First-principles data

Crystal & Symmetry & System & Method & Remark & Defect formation energy [eV] \\
\hline
Se$_4$SnZn$_2$ & P$\bar{4}$2m & neutral missing Sn atom (VSn), 28-atom cell, from the pure elements & optB88-vdW & doubtful: it includes the strain energy of another functional's geometry & 2.54 \\
Pd3Ag2S & P4132 & neutral Ag-on-Pd antisite, 24-atom cell, from the pure elements & r2SCAN meta-GGA & - & 0.85 \\